Simulation summary

Al substituting for Ge in PtNi3GeSi3 [R3] (1 in 4) was studied in PBEsol (remark: doubtful: the average over energy may be far from the value at the Fermi level itself, and can even change the other way), where its electronic density of states near the Fermi level (within about 0.4 eV) equals 0.384 states/eV per atom.
SrCa3Zn(010) surface [Cm] (8.2 Å slab) was studied in HSE12s, where its work function φ equals 2.75 eV.